Computed values

Calculations on holes in Bi6Ti3TeO18 (space group P1) with HSE06 + SOC yield a maximum PF/τ at 300 K of 9.9 ×10¹⁰ W/(m K² s), a maximum PF/τ at 600 K of 14 ×10¹⁰ W/(m K² s) and a maximum PF/τ at 900 K of 16 ×10¹⁰ W/(m K² s).